Computed values

crystal	system	method	remark	quadrupole coupling C_Q of ⁶⁷Zn [MHz]	field-gradient asymmetry η
amorphous InGaZnO4 generated with a cooling rate of 270 K/ps	Zn atom (with a share of the trapped electrons; neighbours O at 1.99, 2.12 and 2.15 Å; nearest metal Zn at 2.50 Å; 1.81 Å from the defect) at an O vacancy holding one H (charge -1; as H on metal; the missing O was bonded to 1 In, 1 Ga and 2 Zn; nearest metals Zn at 1.7 Å, Zn at 1.8 Å, Ga at 1.8 Å, In at 2.6 Å and Zn at 3.3 Å)	r2SCAN	such values missed their lab check; a learned potential made the glass; it may ionize in a larger cell; metals trap two of the electrons, and in HSE06 such forms are almost never as stable as charge +1	-16.5	0.74